formula	space group	method	net spin moment [μ_B/atom]
cubic Al₄CuCdO₈	F-43m	DFT (LDA)	0.07